Calculated properties

crystal	symmetry	system	theory	remark	result
trigonal AlB2N2P	P3m1	-	r²SCAN+rVV10	doubtful: the k-mesh, or the interpolation on it, may be too coarse	electronic density of states near the Fermi level (within about 0.4 eV) 0.060 states/eV per atom
(110) tetragonal ordered Hf0.5Zr1.5Pd surface	P4mm	4.7 Å thick	r²SCAN	-	specific surface energy 1.80 J/m2
Hg4ZnSe2Te3	Imm2	neutral Se interstitial, 30-atom cell	HSE	-	calculated widest band gap in the vicinity of the Fermi level 0.323 eV; calculated electronic gap between occupied and empty levels 0.323 eV
Zr2Fe8Si3Ge	Amm2	-	MACE-MPA-0 (machine-learned potential)	-	cell volume per atom 13.0 Å^3/atom